formula; space group; method; mean density of states in a window of roughly ±0.2 eV centred on E_F [states/eV per atom]
TaTi3C2Si2; Pmm2; PBEsol; 0.552